Within r2SCAN+rVV10, a film of P2₁/m MoTe₂ (001) on Pnma Ni₂Si (100) is found to have a work of separation per unit area of 1.31 J/m2, a minimum distance across the interface d_min of 2.32 Å and a ΔΦ (MoTe₂ relative to Ni₂Si) of 0.02 eV.
Within r2SCAN+rVV10, a film of P6₃mc GaN (11-20) on P4/nmm SnO (001) is found to have a work of separation per unit area of 0.80 J/m2, a minimum distance across the interface d_min of 2.78 Å and a dipole potential step across the interface of 1.19 eV.
the VSiTe₃ bilayer was studied in r2SCAN+rVV10 (remark: this method failed a lab check: work of separation), where its separation energy per unit area equals 0.297 J/m2.
a film of Fm-3m ZrO₂ (110) on R3m BaTiO₃ (11-20) was studied in r2SCAN+rVV10, where its work of separation per unit area equals 1.75 J/m2, its minimum distance across the interface d_min equals 1.88 Å and its dipole potential step across the interface equals 0.29 eV.